Simulation summary

| Crystal | Symmetry | Case | Functional | Remark | Result |
|---|---|---|---|---|---|
| wurtzite GaN | P63mc | Ca on Ga's site next to Ca on Ga's site, charge -1, spin 1/2, about Cs symmetry, nucleus: Ca with 5 N at 2.20 to 2.93 Å, part of the defect, 2.29 Å from the atom with the most spin | PBEsol on HSE06 geometries | - | eQV_zz/h for ⁴³Ca -3.78 MHz; atomic spin population (Voronoi partitioning) 0.012 electrons |
| alpha-Al2O3 | R-3c | Ca on Al's site next to Zr on Al's site, charge -1, spin 1/2, about C3 symmetry, nucleus: Ca with 6 O at 2.09 to 2.29 Å, part of the defect, 2.84 Å from the atom with the most spin | PBEsol on HSE06 geometries | - | eQV_zz/h for ⁴³Ca -4.22 MHz; atomic spin population (Voronoi partitioning) 0.068 electrons |
| wurtzite aluminium nitride | - | Ca-for-Al substitution neighboring a Mg-for-Al substitution, charge 0, spin 1, about Cs symmetry, nucleus: Ca with 4 N at 2.18 to 2.25 Å, part of the defect, 2.22 Å from the atom with the most spin | DFT-HSE06 | the ground state is unsure | eQV_zz/h for ⁴³Ca 3.85 MHz; quadrupole asymmetry parameter 0.64; atomic spin population (Voronoi partitioning) 0.095 electrons; s-orbital spin population in the atom's PAW sphere 0.017 electrons; local p-channel spin population (PAW-sphere projection) 0.022 electrons; Nd↑ − Nd↓ in the atom's PAW sphere 0.063 electrons |
| monoclinic ZrO2 | P21/c | Ca on Zr's site next to Cl on O's site, charge -2, spin 1/2, on the O site with 3 Zr at a mean 2.09 Å, about C1 symmetry, nucleus: Ca with 6 O at 2.21 to 2.45 Å and 1 Cl at 2.66 Å, part of the defect, 3.63 Å from the atom with the most spin | DFT-HSE06 | - | eQV_zz/h for ⁴³Ca -2.71 MHz; quadrupole asymmetry parameter 0.68; atomic spin population (Voronoi partitioning) 0.001 electrons; Nd↑ − Nd↓ in the atom's PAW sphere 0.001 electrons |